Simulation summary

Q: What does PBEsol give for the (001) facet of MgYGe (space group I4/mmm) (22.7 Å thick film)?
A: The surface energy is 0.97 J/m².